Calculated properties

alpha-Fe2O3 (R-3c) by r²SCAN+U -> energy of the lowest non-altermagnetic order relative to the lowest altermagnetic order 82.9 meV per magnetic atom